DFT results

## amorphous 2:1:3 indium-gallium-zinc oxide, H atom (neighbours Zn at 1.74 Å (which has 2 O), Zn at 1.79 Å (3 O), Zn at 2.09 Å (4 O), Zn at 2.17 Å (4 O); nearest O at 2.51 and 2.59 Å) at an O vacancy holding one H (charge -1; as H on metal; the missing O was bonded to 1 In and 2 Zn; nearest metals Zn at 1.2 Å, In at 1.8 Å, Zn at 2.0 Å, Zn at 3.2 Å and Zn at 3.3 Å)
HSE06 on r2SCAN geometries results
remark: such values missed their lab check, which had only other elements; a learned potential made the glass; it may ionize in a larger cell; metals trap two of the electrons, and in HSE06 such forms are almost never as stable as charge +1
²H quadrupolar coupling constant (C_Q): -0.037 MHz
η_Q: 0.57